Na₂ThF₆ (P-31m, no. 162) by r2SCAN-L (remark: doubtful: it includes the strain energy of another functional's geometry) => formation energy per atom -3.6 eV/atom
La3AlN (R-3m), S substituting for N, 1 in 7 by r2SCAN => ΔE$_{sub}$ -0.3 eV